DFT results

According to PET-MAD-S 1.6 (machine-learned potential), LaYRu6Si4 (lanthanum yttrium ruthenium silicide) [P6/mmm] (remark: doubtful: the cell and its end members may not have kept one structure) has a mixing energy relative to YRu3Si2 and LaRu3Si2 in the P6/mmm structure of 8.002 meV atom⁻¹.